First-principles data

r2SCAN+rVV10 run on RaPTe3 (space group P2_1/c) finished: density = 5.86 g/cm³, energy above competing phases = 18 meV/atom, cohesive energy = 3.38 eV/atom
r2SCAN run on Ba2PtGe3 (space group P6/mmm) finished: energy of formation = -0.81 eV/atom